{"compound": "Mg2In2S3Te2", "space_group": "P-3m1", "method": "r2SCAN+D3(BJ)", "remark": "without LO-TO splitting", "maximum zone-center phonon frequency (no LO-TO splitting) [cm^-1]": 395}
{"compound": "Fr3YF6", "space_group": "I4/m", "method": "DFT-PBEsol", "remark": "without LO-TO splitting", "maximum zone-center phonon frequency (no LO-TO splitting) [cm^-1]": 456}
{"compound": "Nb2MoPt", "space_group": "Fm-3m", "method": "SevenNet-l3i5 (machine-learned potential)", "remark": "without LO-TO splitting", "maximum zone-center phonon frequency (no LO-TO splitting) [cm^-1]": 128}
{"compound": "Si3Ge2Sn", "space_group": "I-4m2", "method": "GFN1-xTB (tight binding)", "remark": "without LO-TO splitting", "maximum zone-center phonon frequency (no LO-TO splitting) [cm^-1]": 418}
{"compound": "ScAlO3 (scandium orthoaluminate)", "space_group": "R-3c", "method": "DFT-PBEsol", "remark": "without LO-TO splitting", "maximum zone-center phonon frequency (no LO-TO splitting) [cm^-1]": 749}
{"compound": "AlB4N5", "space_group": "I-4", "system": "(001) in-plane biaxial strain of +4.5%", "method": "DFT-r2SCAN", "remark": "without LO-TO splitting", "maximum zone-center phonon frequency (no LO-TO splitting) [cm^-1]": 985}
{"compound": "Sc2CAs", "space_group": "P63/mmc", "method": "DFT-PBEsol", "remark": "without LO-TO splitting", "maximum zone-center phonon frequency (no LO-TO splitting) [cm^-1]": 563}
{"compound": "Nb2RuMo4", "space_group": "R3m", "method": "DFT-PBEsol", "remark": "without LO-TO splitting", "maximum zone-center phonon frequency (no LO-TO splitting) [cm^-1]": 236}
{"compound": "ZnLi3", "space_group": "Pm-3m", "system": "cell parameters taken from ZnAg3", "method": "DFT (LDA)", "remark": "without LO-TO splitting", "maximum zone-center phonon frequency (no LO-TO splitting) [cm^-1]": 417}
{"compound": "MgZnCd5Te7", "space_group": "Cm", "system": "at p = 1 GPa", "method": "DFT-PBEsol", "remark": "without LO-TO splitting", "maximum zone-center phonon frequency (no LO-TO splitting) [cm^-1]": 262}
{"compound": "RuBiSe", "space_group": "P21/c", "method": "DFT-PBEsol", "remark": "without LO-TO splitting", "maximum zone-center phonon frequency (no LO-TO splitting) [cm^-1]": 280}
{"compound": "Al4PAs2Sb", "space_group": "R3m", "method": "DFT-r2SCAN", "remark": "without LO-TO splitting", "maximum zone-center phonon frequency (no LO-TO splitting) [cm^-1]": 439}
{"compound": "NaFeO6Br", "space_group": "P312", "system": "on the lattice of NaFeO6I", "method": "DFT-HSE06", "remark": "without LO-TO splitting", "maximum zone-center phonon frequency (no LO-TO splitting) [cm^-1]": 706}
{"compound": "MgRh2NiC", "space_group": "P4/mmm", "system": "(110) in-plane biaxial strain of -1.6%", "method": "MACE-MPA-0 (machine-learned potential)", "remark": "without LO-TO splitting", "maximum zone-center phonon frequency (no LO-TO splitting) [cm^-1]": 479}
{"compound": "Rb2ScGaBr6", "space_group": "R-3", "method": "PET-OMAD-S (machine-learned potential)", "remark": "without LO-TO splitting", "maximum zone-center phonon frequency (no LO-TO splitting) [cm^-1]": 225}
{"compound": "CsRbGeCl4", "space_group": "I4mm", "system": "under uniaxial strain of +1% in the [110] direction", "method": "PET-MAD-S 1.6 (machine-learned potential)", "remark": "without LO-TO splitting", "maximum zone-center phonon frequency (no LO-TO splitting) [cm^-1]": 202}